Crystal & Symmetry & System & Theory & Remark & Sole stable charge state [e] \\
\hline
ordered Ga$_{0.25}$Al$_{0.75}$P & P$\bar{4}$3m & erbium on the gallium site, ordered alloy & DD-RSH-CAM & - & 0.00 \\
ordered GeSe$_{0.25}$S$_{0.75}$ & P$\bar{1}$ & oxygen on the selenium site, ordered alloy & DD-RSH-CAM & - & 0.00 \\
ordered In$_{0.25}$Al$_{0.75}$As & P$\bar{4}$3m & gadolinium on the aluminum site, ordered alloy & DD-RSH-CAM & - & 0.00 \\
galena (PbS) & Fm$\bar{3}$m & magnesium on the lead site & DD-RSH-CAM & this method missed its lab check & 0.00 \\
ordered Ga$_{0.75}$Al$_{0.25}$P & P$\bar{4}$3m & indium on the gallium site, ordered alloy & r2SCAN with HSE06 band edges & - & 0.00 \\
zinc-blende CdTe & F$\bar{4}$3m & selenium on the tellurium site & DD-RSH-CAM & - & 0.00 \\
ordered AlSb$_{0.125}$As$_{0.875}$ & F$\bar{4}$3m & bismuth on the arsenic site, ordered alloy, Wyckoff position 4b, coordinated by 4 Al at an average distance of 2.48 Å & DD-RSH-CAM & - & 0.00 \\
B1 PbSe & - & germanium on the lead site & r2SCAN+rVV10 with HSE06 band edges & this method missed its lab check & 0.00 \\